Simulation summary

Calculations on the (100) Sr2LaTa3O11 surface (space group Immm) (outermost layer Sr2LaTa3O11, subsurface Sr2LaTa3O11) with r2SCAN yield a computed gap at face of 2.56 eV.
With r2SCAN+rVV10, we obtain for a self-localized hole in epsilon-MoO3 a trapping energy of 0.22 eV, a level above valence band of 1.13 eV and a distortion energy of 0.91 eV.
Calculations on the (10-10) hexagonal CdS surface (outermost layer CdS, subsurface CdS, from the bulk band edges) with r2SCAN+rVV10 yield an electron affinity of 4.74 eV. In experiments on CdS (P63mc), the electron affinity is 4.5 eV (approximate value).
Calculations on an arsenic–boron divacancy (V(As)–V(B)) in zinc-blende BAs with HSE06 (remark: v_As–v_B(-2) can rearrange into a lower defect; v_As–v_B can rearrange into a lower defect; v_As(-1) can rearrange into a lower defect) yield a binding energy (positive if they attract) (v_As(-1) + v_B(-1) → v_As–v_B(-2)) of 2.55 eV.
With r2SCAN+rVV10, we obtain for the (010) surface of HgCN2 (space group P21/c) (ending in CN2 over Hg, from the bulk band edges) an electron affinity of 4.50 eV.
With r2SCAN, we obtain for Bi2GeO5 (space group Cmc2_1) a formation energy of -1.53 eV per atom.
With r2SCAN, we obtain for the (100) surface of CaMgNi4 (space group F-43m) (ending in half a plane of Ca over 2 Ni) a moment within spheres of topmost atoms (Ni) of 0.51 μB.
Calculations on YVO4 (space group I41/amd) with r2SCAN yield a nearest neighbours (V–O) of 1.71 Å and a nearest neighbours (Y–O) of 2.30 Å.
With r2SCAN+rVV10, we obtain for Sr2FeIr (space group R3m) a net magnetic moment of 0.00 μB per atom.
Calculations on a defect pair of a substitutional B impurity and a Fe interstitial defect (B(Si)–Fe(i)) in Si with HSE06 yield a transition level above valence band (+1/0) of 0.07 eV and a transition level below conduction band (+1/0) of 1.08 eV.
With r2SCAN with HSE06 band edges, we obtain for a La dopant on a Sr site (La(Sr)) in scheelite SrWO4 (space group I4_1/a) (remark: further charges may be stable) a zero phonon line (hole capture at charge 0) of 4.65 eV, a relaxation energy (hole capture at charge 0) of 1.04 eV, a mean phonon energy (hole capture at charge 0) of 82 meV, a lower bound on the Huang Rhys factor (hole capture at charge 0) of 12.7, a classical barrier to nonradiative capture (hole capture at charge 0) of 3.15 eV and an emission peak if radiative (hole capture at charge 0) of 3.62 eV.
Calculations on a P interstitial (P(i)) in black phosphorus (P) (at the allowed chemical potentials that minimize its formation energy) with r2SCAN+rVV10 with HSE06 band edges (remark: further charges may be stable) yield a formation energy with Fermi level in mid gap of 2.06 eV.
With r2SCAN+rVV10 with HSE06 band edges, we obtain for W on Ta's site in AgCu2TaSe4 (space group P-42m) (in the growth that favours it most) a formation energy with Fermi level in mid gap of 1.37 eV.
Calculations on a Cu-site vacancy (V(Cu)) in chalcopyrite CuInSe2 with HSE06 yield a transition level above valence band (0/-1) of 0.03 eV and a transition level below conduction band (0/-1) of 0.83 eV.
Calculations on C on N's site next to P on Si's site in β-Si3N4 (space group P63/m) with HSE06 yield a binding energy (positive if they attract) (C_N(+1) + P_Si(+1) → C_N–P_Si(+2)) of -0.29 eV, a binding energy (positive if they attract) (C_N(0) + P_Si(+1) → C_N–P_Si(+1)) of 0.48 eV, a binding energy (positive if they attract) (C_N(-1) + P_Si(+1) → C_N–P_Si(0)) of 1.52 eV and a binding energy (positive if they attract) (C_N(-1) + P_Si(-1) → C_N–P_Si(-2)) of -0.07 eV.
Calculations on the (110) Rh2GeSb surface (space group Pmc2_1) (outermost layer GeSb, subsurface Rh) with r2SCAN yield a work function of 4.77 eV.
Calculations on F on O's site in Al2GeO4F2 (space group Pnma) (site 4c at 0.03 0.25 0.28, in the growth that favours it most) with r2SCAN with HSE06 band edges yield a formation energy with Fermi level at valence band top (charge +1) of -2.35 eV, a formation energy with Fermi level at valence band top (charge 0) of 2.53 eV and a formation energy with Fermi level at valence band top (charge -1) of 7.74 eV.
With r2SCAN+rVV10 with HSE06 band edges, we obtain for As vacancy in Al2SbAs (space group P-4m2) (in the growth that favours it most) (remark: further charges may be stable) a formation energy with Fermi level in mid gap of 2.89 eV.
With r2SCAN, we obtain for the (100) CaCuCrS3 surface (space group P2_1/m) (outermost layer Cu, subsurface S, from the bulk band edges) an ionization potential of 4.88 eV.
With r2SCAN, we obtain for the (10-11) Hf2CN surface (space group R-3m) (outermost layer half a layer of N, subsurface Hf) an outer atoms move out from slab middle (N) of -0.24 Å.
Calculations on LiEu4B3N6 (space group Im-3m) with r2SCAN yield a formation energy of -1.28 eV per atom.
With r2SCAN+rVV10 with HSE06 band edges, we obtain for Hf on Zn's site in ZnTe (space group F-43m) a transition level above valence band (+2/+1) of 0.98 eV, a transition level below conduction band (+2/+1) of 1.34 eV, a transition level above valence band (+1/0) of 1.57 eV, a transition level below conduction band (+1/0) of 0.75 eV, a transition level above valence band (0/-1) of 2.07 eV and a transition level below conduction band (0/-1) of 0.25 eV.
Calculations on a C dopant on an O site (C(O)) in SnPO3F (space group P2_1/c) (4e site (0.31, 0.19, 0.54)) with r2SCAN+rVV10 with HSE06 band edges yield a transition level above valence band (+2/+1) of 0.39 eV, a transition level below conduction band (+2/+1) of 4.07 eV, a transition level above valence band (-1/-2) of 2.63 eV and a transition level below conduction band (-1/-2) of 1.82 eV.
Calculations on an As-site vacancy (V(As)) in CuGeAsS (space group R3m) (at the allowed chemical potentials that minimize its formation energy) with r2SCAN with HSE06 band edges (remark: further charges may be stable) yield a formation energy with Fermi level at valence band top (charge -3) of 3.10 eV.